| Compound | Space group | System | Method | Remark | Result |
|---|---|---|---|---|---|
| Fe2P2O7(010) surface | P21/c | thickness t = 4.9 Å | HSE06 | - | largest spin moment on one atom 3.575 μB |
| Zr3S2Se3Te | - | neutral Zr vacancy (next to 4 S and 2 Se) in a sheet, 27-atom cell, from the pure elements | SevenNet-l3i5 (machine-learned potential) | - | formation energy 5.8 eV |
| TlAsTe2(11-20) surface | R3m | thickness t = 6.2 Å | HSE03 | - | ionization potential 5.0 eV |
| Mg2YAg | F-43m | (110) surface, 5.0 Å film | r2SCAN+D3(BJ)+SOC | - | theoretical band gap 0.0 eV |
| PoHgSe2 | C2/m | - | rVV10 | - | volume 30 Å³ per atom |
| Sr4TeSeH4 | P2/m | - | r2SCAN | - | mean electron effective mass 0.44 electron masses |
| Zr2InAl | P4/mmm | neutral vacant aluminum site, vs. pure elements, 32 atoms/cell | PBEsol | - | formation energy 2.9 eV |
| CaTiF6 | Fm-3m | (001) surface, 8.2 Å film | HISS | - | ionization potential 12.1 eV |
| La8PdSn2 | C2/m | - | r2SCAN | doubtful: it relaxed to a cell whose proportions differ from the given one's by over 8%; without LO-TO splitting | highest zone-center phonon frequency 134 cm⁻¹ |
| CsSnSbBr6(11-20) surface | P312 | thickness t = 3.7 Å | N12-SX | - | theoretical band gap 3.0 eV |
| hexagonal Mn3Ge | - | substitutional beryllium on the germanium site, substitution level 1/6 | r2SCAN | - | density of states within about 0.4 eV of the Fermi level 0.689 states/eV per atom; spin polarisation near the Fermi level -34.71 %; net spin moment of the cell 60.9 μB; largest spin moment on one atom 3.506 μB |
| Mg6La2Ge3 | - | slab cut parallel to the (10-10) plane, roughly 7 angstroms thick, using the ordered phase's crystallographic axes | r2SCAN | - | density of states within about 0.2 eV of the Fermi level 0.347 states/eV per atom |
| Pt8Ag | I4/mmm | neutral boron interstitial defect, 27-atom cell, Pt-rich growth conditions | r2SCAN | - | formation energy -0.5 eV |
| NbTa8 | I4/mmm | - | SCAN+rVV10 | - | density of states within about 0.4 eV of the Fermi level 1.338 states/eV per atom |
| Fe3Ge | Pm-3m | substitutional ruthenium on the iron site, substitution level 1/24 | r2SCAN+rVV10 | - | density of states within about 0.4 eV of the Fermi level 0.493 states/eV per atom; spin polarisation near the Fermi level -8.50 %; largest spin moment on one atom 2.773 μB |
| CaScCuSe3 | P21/m | - | r2SCAN | - | hole mass (harmonic mean over directions) 0.695 m_e |
| SrBi2Al2O7 | R32 | neutral vacant bismuth site, vs. pure elements, 48 atoms/cell | LDA | doubtful: it includes the strain energy of another functional's geometry | formation energy 8.6 eV |
| CoPdNi4(11-20) surface | P3m1 | thickness t = 6.3 Å | r2SCAN | - | work function 4.5 eV |
| Zr5InPb3 | P63/mcm | substitutional gallium on the indium site, substitution level 1/4 | PET-MAD-S 1.6 (machine-learned potential) | - | substitution energy -0.9 eV |
| fcc RuH(110) surface | - | thickness t = 7.0 Å | r2SCAN | - | density of states within about 0.2 eV of the Fermi level 0.849 states/eV per atom |
| Ga4Al2N5P | Cm | neutral vacant nitrogen site (site 3 of 5), vs. pure elements, 36 atoms/cell | r2SCAN | - | formation energy 4.3 eV |
| Ba2CaRuO6 | Fm-3m | - | SevenNet-0 (machine-learned potential) | not the ground state | volume 15 Å³ per atom |
| Co3Ni5Ge8 | Pm | - | LDA | - | density of states within about 0.4 eV of the Fermi level 0.424 states/eV per atom |
| ZrMoSi(100) surface | Pnma | thickness t = 6.9 Å | r2SCAN | - | mean distance to the nearest neighbour 2.572 Å; distance between the film's outermost nuclei 5.812 Å; shortest distance between two atoms 2.426 Å |